Simulation summary

initially clean TiN(100) with 8.4 Cl atoms added per nm², recoil ejection of TiCl from the surface, single 10.87 eV recoil event, entire TiCl fragment knocked perpendicularly away from the surface, initially held by 5 Ti–N bonds with its Ti atom 2.21 Å lower than the highest atom, lateral cell area 0.71 nm², 0 K
functional: r2SCAN molecular dynamics
largest slab-atom displacement at the moment the ejected TiCl comes clear: 0.76 Å

NH2- and NH-bearing amorphous Si3N4 in reconstructed form, with HF added at 3.4 per nm², recoil ejection of SiF(NH2) from the surface, single 14.58 eV recoil event, entire SiF(NH2) fragment knocked perpendicularly away from the surface, initially held by 2 Si–N bonds with its Si atom 2.02 Å lower than the highest atom, lateral cell area 1.16 nm², 0 K
functional: r2SCAN molecular dynamics
remark: a learned potential made the glass
largest slab-atom displacement at the moment the ejected SiF(NH2) comes clear: 2.33 Å

initially adsorbate-free Cu(111) slab with Cl added at an areal density of 6.1 nm⁻², recoil ejection of CuCl from the surface, outward normal recoil on the CuCl moiety as a whole, bridging ligands shared with neighbours included, surface coordination 9 Cu-Cu/2 Cl-Cu, Cu 1.86 Å down from the highest atom, 0.66 nm² surface cell, 0 K, 6.766 eV, one trajectory
functional: r2SCAN molecular dynamics
largest slab-atom displacement at the moment the ejected CuCl comes clear: 3.15 Å